DFT results

hexagonal delafossite YCuO2, ε_[0001] = -1.6%, uniaxial by GGA-PBEsol -> calculated electronic band gap 2.5 eV [expt.: unstrained YCuO2 (phase not stated): optical gap = 3.5 eV]
Ti2TaSn (Cmcm) by DFT-LDA -> calculated electronic band gap 0.0 eV
Pt3S4Se2 (P3m1) by rVV10 -> B0 52 GPa
SrMg5Bi4 (P-3m1) by GGA-PBEsol -> B0 38 GPa
UCdNAs (R-3m) by r2SCAN meta-GGA -> net magnetic moment μ 0.3 μ_B/atom
SnGeO4 (Cmmm), (001) in-plane biaxial strain of +3% by B1WC -> calculated electronic band gap 2.3 eV
TaVMoRu (F-43m) by PBEsol+SOC -> electronic DOS in a window of about ±0.2 eV centered on the Fermi energy 0.519 states/eV per atom
LaZn3Si (I4mm) by r2SCAN+rVV10 -> electronic DOS in a window of about ±0.2 eV centered on the Fermi energy 0.255 states/eV per atom
ZnSb2Se (R3m) by rVV10 (remark: doubtful: it relaxed to a cell whose proportions differ from the given one's by over 8%) -> V/N 30 Å³ per atom
Ba2AuO2I (R-3m) by r2SCAN meta-GGA -> V/N 29 Å³ per atom
La2BCl (R-3m) by HSE06 hybrid DFT -> V/N 26 Å³ per atom
Ga4As2BiP (I-4) by r2SCAN meta-GGA -> harmonic mean of the directional hole effective masses 0.065 m_0, highest Γ-point phonon frequency of the simulation cell 329.3 cm⁻¹, energy of mixing ΔE_mix (reference states: Ga2AsBi and Ga2AsP, both in space group I-42d) 37.84 meV/atom
Rh2ZnIn (P4/mmm), (110) in-plane biaxial strain of +2% by PET-OMat-S (machine-learned potential) (remark: without LO-TO splitting) -> highest-frequency Γ mode without LO–TO splitting 198 cm⁻¹
WMoN2 (Amm2) by HSE06 hybrid DFT -> electronic DOS in a window of about ±0.2 eV centered on the Fermi energy 0.456 states/eV per atom
Na2HgS2 (I4/mmm) by SCAN -> calculated electronic band gap 1.9 eV
orthorhombic potassium cyanide (Pmmn) by HSE06+BSE -> binding energy E_bind of the lowest momentum-direct exciton 3.401 eV, EX (lowest bright state) 3.794 eV, index of refraction n at a wavelength of 589 nm accounting for electron-hole attraction 1.568 [expt.: KCN (cubic, Fm-3m): refractive index = 1.41 (at 589 nm)]
Y3CuNi2 (P4/mmm) by HSE06 hybrid DFT -> formation energy from the elements -0.3 eV atom⁻¹
CaSc2Ir3 (P4/mmm) by r2SCAN meta-GGA -> D_calc 11.17 g/cm3, mean nearest-neighbor separation 2.779 angstrom, unit-cell parameter a 3.237 angstrom, unit-cell parameter c 10.02 angstrom, Ir-site bond distance averaged over the first neighbor shell 2.983 angstrom
AgInSe2 (silver indium selenide) (R-3m), ε_[1-100] = +0.75%, uniaxial by r2SCAN meta-GGA -> electronic DOS in a window of about ±0.2 eV centered on the Fermi energy 0.213 states/eV per atom, average Fermi velocity 3.466 10⁵ m/s, energy difference ΔE with respect to the unstrained lattice 0.297 meV/atom, uniaxial normal stress (compression negative) 0.585 GPa
TaPd2 (Immm), +3.6% biaxial strain in the (001) plane, other dimensions held by GGA-PBEsol (remark: without LO-TO splitting) -> highest-frequency Γ mode without LO–TO splitting 190 cm⁻¹
CdHfN2 (I41/amd) by WC -> formation energy from the elements -1.1 eV atom⁻¹
SrPdCd4 (P-6m2) by r2SCAN meta-GGA -> formation energy from the elements -0.4 eV atom⁻¹
HgCdSTe (R3m) by PET-MAD-S 1.6 (machine-learned potential) (remark: without LO-TO splitting) -> highest-frequency Γ mode without LO–TO splitting 250 cm⁻¹
ZrV3C2N2 (Pmmm) by GGA-PBEsol -> lowest optical-branch frequency at the BZ center (negative for an imaginary mode) -62.22 cm⁻¹
AlIn3O4Cl4 (Fmm2) by r2SCAN+D4 (remark: doubtful: it includes the strain energy of another functional's geometry) -> formation energy from the elements -1.9 eV atom⁻¹
Sr2ScNbO6 (R-3) by HSE06 hybrid DFT -> calculated electronic band gap 4.6 eV
VMo2TaS8 (Pmm2), [010], [100] shear strain component = +1.5% by r2SCAN+D3(BJ) -> mean nearest-neighbor separation 2.389 angstrom, shortest V–neighbor distance in the first coordination shell 2.349 angstrom, longest V–X distance (X = first-shell neighbor) 2.374 angstrom
MoCu (P63/mmc) by TM -> electronic DOS in a window of about ±0.2 eV centered on the Fermi energy 1.168 states/eV per atom, average Fermi velocity 2.628 10⁵ m/s
PbZn2SeTe2 (P3m1) by r2SCAN+rVV10 -> V/N 25 Å³ per atom
TaV2MoO6 (R3), P = 5 GPa by GGA-PBEsol (remark: doubtful: it relaxed to a cell whose proportions differ from the given one's by over 8%) -> V/N 10 Å³ per atom
BaAg2GeSSe3 (P1), -1% uniaxial strain along [100] by r2SCAN+D3(BJ) -> calculated electronic band gap 0.7 eV
Nb3Cu (Pm-3n) by AM05 -> V/N 16 Å³ per atom